LiScTe₂ (space group I4̄2d)
functional: r2SCAN+rVV10
ρ: 3.83 g/cm³
atomization energy per atom: 3.88 eV per atom

cesium fluoride (space group F4̄3m)
functional: PBE
ρ: 3.43 g/cm³
energy above the lowest-energy combination of other phases: 45 meV/atom
atomization energy per atom: 3.53 eV per atom
experiment: CsF (Fm-3m): density = 4.64 g/cm³ (single crystal), cohesive energy = 169 kcal/mol, or 3.66 eV per atom (six-coordinate structure)

Ni₁₂Fe₁₁TiO₃₂ (space group R3̄m)
functional: r2SCAN+U
ρ: 5.42 g/cm³
energy above the lowest-energy combination of other phases: 7 meV/atom
Fermi-level density of states: 0.22 per eV per atom

Ba3Zr3O6(BO3)2 (space group P-62m)
functional: r2SCAN
ρ: 5.16 g/cm³
energy above the lowest-energy combination of other phases: 11 meV/atom
atomization energy per atom: 6.86 eV per atom

Co₂HCl₃ (space group P6₃22)
functional: r2SCAN+U
ρ: 2.23 g/cm³
energy above the lowest-energy combination of other phases: 181 meV/atom

VReRuGe (space group F4̄3m)
functional: r2SCAN
ρ: 12.52 g/cm³
energy above the lowest-energy combination of other phases: 104 meV/atom
atomization energy per atom: 5.86 eV per atom
Fermi-level density of states: 0.20 per eV per atom

AcRu₂Si₂ (space group I4/mmm)
functional: r2SCAN
ρ: 8.48 g/cm³
energy above the lowest-energy combination of other phases: -167 meV/atom
atomization energy per atom: 5.98 eV per atom
Fermi-level density of states: 0.31 per eV per atom

K₂Ag(CN)₂ (space group I4/mmm)
functional: r2SCAN
ρ: 2.32 g/cm³
atomization energy per atom: 4.29 eV per atom